Al3CrO5(OH)2 in Cc; r²SCAN+U (remark: the magnetic order is undecided); largest local moment: 2.46 Bohr magnetons; magnetic polarization J: 0.34 T; energetic preference for ferromagnetism over the lowest-lying alternative ordering: 0.0 meV per magnetic atom
KBaCu4O4 in I-4m2; PBEsol; ΔE_f: -1.09 eV/atom
K2ZnSiTe4 in C2; HSE06; calculated band-gap energy: 2.23 eV
H3Br4O2Cl in P1; optB86b-vdW; magnetic moment per atom: 0.00 Bohr magnetons per atom
YCuO3 in Pnma; r²SCAN; ΔE_f: -2.27 eV/atom
BiCd2I7 in C2; HSE06; calculated E_g^dir: 3.63 eV
MnCuP in Pnma; HSE06; magnetic moment per atom: 0.00 Bohr magnetons per atom
Cs3AuPb5 in P63/mmc; r²SCAN; calculated density: 5.79 g/cm3; decomposition energy (negative if stable): 153 meV/atom; atomization energy per atom: 2.38 eV/atom
BaTe2 in I4/mcm; r²SCAN+rVV10; ΔE_f: -1.43 eV/atom
ErRh2Si in Cmcm, no spin; PBE; B_0: 148 GPa
CsTlIn2Te4 in I422; r²SCAN; cell volume per atom: 37.3 Å3/atom
Cs2NaLaP2 in P21/m; HSE06; calculated E_g^dir: 2.00 eV